With derived from a calculation of effective masses (r2SCAN on HSE06+D3's structure, without spin-orbit coupling), we obtain for GaInS3 (Cmc21, orthorhombic) a r2SCAN hole effective mass along the lightest in-plane direction of 1.01 mₑ and a r²SCAN valence-band effective mass ratio in the layer plane (heaviest to lightest direction) of 2.5.